Q: What does PW6B95-D3(BJ)//ωB97X-D3(BJ) give for the gas-phase reaction WF6 + SiF(OH)(OSiH3)2 → W(OSiF(OSiH3)2)F5 + HF (second reactant: a molecular model of a silanol beside a fluoride; surface modeled: silica) (remark: not checked against measurements)?
A: The enthalpy of reaction at 298 K is -14.4 kJ/mol.

Task: estimate the CCSD(T)//PBE0-D3(BJ) result for the gas-phase reaction MoF6 + SiH4 → MoHF5 + SiH3F (remark: not checked against measurements).
Answer: reaction enthalpy at 298 K -13.1 kJ/mol

Task: estimate the PBE0-D3(BJ)//ωB97X-D3(BJ) result for the gas-phase reaction Ru(C2H5)Cp(CO)2 + SiH(OSiH3)3 → RuHCp(CO)2 + Si(OSiH3)3(CH2CH3) (second reactant: a molecular model of a hydride; surface modeled: silica) (remark: not checked against measurements).
Answer: enthalpy of reaction at 298 K -82.3 kJ/mol

Q: What does PBE0-D3(BJ) give for the gas-phase reaction ZnH(OEt) → ZnH2 + MeCHO (remark: not checked against measurements)?
A: The reaction enthalpy at 298 K is 110.0 kJ/mol and the entropy of reaction at 298 K and 1 bar is 133 J/(mol K).

Q: What does ωB97M(2)//PBE0-D3(BJ) give for the gas-phase reaction SiH3(SiMe3) → SiH2 + SiHMe3?
A: The reaction enthalpy at 298 K is 218.6 kJ/mol.

Task: estimate the optB88-vdW//PBE0-D3(BJ) result for the gas-phase reaction Al(iPr-amd)(C2H5)2 → AlH(iPr-amd)(C2H5) + C2H4 (iPr-amd: N,N'-diisopropylacetamidinate) (remark: the same calculation in ωB97M-V missed its lab check).
Answer: reaction enthalpy at 298 K 114.2 kJ/mol

Task: estimate the r²SCAN-D4//PBE0-D3(BJ) result for the gas-phase reaction AlH2I → AlH + HI (remark: not checked against measurements).
Answer: reaction enthalpy at 298 K 283.8 kJ/mol

Task: estimate the CCSD(T)//PBE0-D3(BJ) result for the gas-phase reaction BiH2(NEt2) → BiH2(NHEt) + C2H4 (remark: not checked against measurements).
Answer: reaction enthalpy at 298 K 70.5 kJ/mol

Task: estimate the RPBE//PBE0-D3(BJ) result for the gas-phase reaction TiF4 → TiF3 + F.
Answer: reaction enthalpy at 298 K 568.6 kJ/mol

Q: What does ωB97M-V//ωB97X-D3(BJ) give for the gas-phase oxidative addition of NH3 to Ru(tmm)(CO)2 to give RuH(NH2)(tmm)(CO)2 (tmm: trimethylenemethane) (remark: this method missed its lab check on transition metals' reaction enthalpies; a species has a lower, rearranged form)?
A: The enthalpy of reaction at 298 K is 93.5 kJ/mol, the molar Gibbs energy change on reaction at 100 °C and a pressure of 1 bar is 148.1 kJ/mol, the molar Gibbs energy change on reaction at 200 °C and a pressure of 1 bar is 162.7 kJ/mol, the molar Gibbs energy change on reaction at 300 °C and a pressure of 1 bar is 176.9 kJ/mol and the molar Gibbs energy change on reaction at 400 °C and a pressure of 1 bar is 191.0 kJ/mol.

Q: What does ωB97M-V//PBE0-D3(BJ) in PySCF give for the gas-phase reaction ZnF2 + NH3 → ZnF(NH2) + HF (remark: not checked against measurements)?
A: The reaction enthalpy at 298 K is 39.5 kJ/mol.

Task: estimate the r²SCAN-D4//PBE0-D3(BJ) result for the gas-phase reaction Li(NEtMe) → LiH + MeN=CHMe (remark: not checked against measurements).
Answer: reaction enthalpy at 298 K 137.0 kJ/mol

Q: What does PW6B95-D3(BJ)//ωB97X-D3(BJ) give for the gas-phase reaction SiCl3(CH2CH2CH3) + Si(NH2)(OSiH3)3 → Si(OSiH3)3(NHSiCl2(CH2CH2CH3)) + HCl (second reactant: a molecular model of an amino group on oxide; surface modeled: silicon oxynitride) (remark: not checked against measurements)?
A: The enthalpy of reaction at 298 K is 1.2 kJ/mol.

Q: What does CCSD(T)//PBE0-D3(BJ) give for the gas-phase reaction ZnMe(vinyl) → ZnHMe + C2H2 (remark: not checked against measurements)?
A: The reaction enthalpy at 298 K is 162.0 kJ/mol.

Q: What does RPBE//PBE0-D3(BJ) give for the gas-phase reaction WOF → WF + O (remark: not checked against measurements)?
A: The reaction enthalpy at 298 K is 754.5 kJ/mol.

Q: What does PW6B95-D3(BJ)//ωB97X-D3(BJ) give for the ligand redistribution InF3(g) + Al(CH3)2Cl(g) → InClF2(g) + Al(CH3)2F(g) (remark: not checked against measurements)?
A: The enthalpy of reaction at 298 K is -85.7 kJ/mol.